Na4Ni3Pd3 in Cm | PBEsol | enthalpy of mixing ΔH_mix from the Immm end members Na2Pd3 and Na2Ni3 -7.110 meV per atom | ν (Hill average) 0.321 | polycrystalline longitudinal sound velocity 4.078 km/s | isotropic aggregate V_S 2.095 km/s | Debye temperature from elastic constants 264.1 K